Calculations on BiCu2AlSe4 in I-42m with r2SCAN+rVV10 yield an electron mass (in the ab plane) of 0.50 m_e and an electron mass (along c) of 1.9 m_e. With r2SCAN+rVV10, we obtain for Cs2MnAuSe4 in Amm2 an electron mass (along a) of 0.26 m_e, an electron mass (along c) of 1.8 m_e and an electron mass (along b) of 2.1 m_e. Calculations on LaNiN3 in C2/m with DFT-r2SCAN yield an electron mass (along b) of 1.0 m_e, an electron mass (along c) of 1.1 m_e and an electron mass (normal to the bc plane) of 14 m_e. With r2SCAN+rVV10, we obtain for K3Ce3ZrS8 in R-3m an electron mass (in the ab plane) of 0.76 m_e and an electron mass (along c) of 1.9 m_e. With r2SCAN+rVV10, we obtain for CsPu2Cl7 in Cmmm an electron mass (along b) of 3.4 m_e and an electron mass (along a) of 8.6 m_e. Calculations on Pb2TeSe in R-3m with r2SCAN+rVV10 yield an electron mass (in the ab plane) of 0.18 m_e and an electron mass (along c) of 0.15 m_e. With r2SCAN+rVV10, we obtain for C6H10GdN3O11P2 in C2/c an electron mass (at 5° from c) of 8.3 m_e, an electron mass (at 5° from the normal to the bc plane) of 20 m_e and an electron mass (along b) of 28 m_e. Calculations on NiTiTeO6 in P-31c with r2SCAN+U yield an electron mass (in the ab plane) of 0.98 m_e and an electron mass (along c) of 4.1 m_e. With r2SCAN+rVV10, we obtain for Cs3AtO4 in Imm2 an electron mass (along a) of 0.81 m_e, an electron mass (along c) of 1.1 m_e and an electron mass (along b) of 4.4 m_e. With DFT-r2SCAN, we obtain for BaGaB4O8(OH)·H2O in P-1 an electron mass (at 20° from the normal to the ab plane) of 0.52 m_e, an electron mass (at 21° from the normal to the bc plane) of 0.56 m_e and an electron mass (at 20° from b) of 0.62 m_e. Calculations on Na3Sc2MoO6 in C2/m with r2SCAN+U yield an electron mass (along b) of 1.1 m_e and an electron mass (along a) of 1.1 m_e. With DFT-r2SCAN, we obtain for Ba2ZrO4 in Pbam an electron mass (along c) of 0.39 m_e, an electron mass (along a) of 0.99 m_e and an electron mass (along b) of 1.1 m_e. With r2SCAN+rVV10, we obtain for Rb3GaBi2 in Ibam an electron mass (along a) of 0.079 m_e, an electron mass (along c) of 0.091 m_e and an electron mass (along b) of 0.096 m_e. Calculations on Rb3Sc3ZrSe8 in R-3m with r2SCAN+rVV10 yield an electron mass (in the ab plane) of 0.71 m_e and an electron mass (along c) of 1.4 m_e. With DFT-r2SCAN, we obtain for Ba3In2MoO9 in P-3m1 an electron mass (in the ab plane) of 1.8 m_e. With r2SCAN+rVV10, we obtain for NbPS6 in I41/acd an electron mass (in the ab plane) of 7.5 m_e and an electron mass (along c) of 0.63 m_e. Calculations on KBa2Ta3O10 in P4/mmm with DFT-r2SCAN yield an electron mass (in the ab plane) of 0.30 m_e. With r2SCAN+U+rVV10, we obtain for Tl2WBr4Cl2 in C2/m an electron mass (at 4° from a) of 0.98 m_e and an electron mass (at 4° from the normal to the ab plane) of 1.3 m_e. Calculations on tetragonal NaAlH4 with DFT-r2SCAN yield an electron mass (in the ab plane) of 0.52 m_e and an electron mass (along c) of 0.91 m_e. Calculations on KPb2F5 in Cmcm with DFT-r2SCAN yield an electron mass (along a) of 0.57 m_e, an electron mass (along b) of 1.5 m_e and an electron mass (along c) of 3.0 m_e. With DFT-r2SCAN, we obtain for BaLaGa3O7 in Cmm2 an electron mass (along b) of 0.38 m_e, an electron mass (along a) of 0.40 m_e and an electron mass (along c) of 0.43 m_e. Calculations on YPd2F11 in I4/mcm with DFT-r2SCAN yield an electron mass (in the ab plane) of 2.0 m_e and an electron mass (along c) of 0.94 m_e. With DFT-r2SCAN, we obtain for SrZnOTe in Cmc21 an electron mass (along a) of 0.19 m_e, an electron mass (along b) of 0.23 m_e and an electron mass (along c) of 0.32 m_e. Calculations on Li2HgSiO4 in I-42m with DFT-r2SCAN yield an electron mass (in the ab plane) of 0.34 m_e and an electron mass (along c) of 0.47 m_e.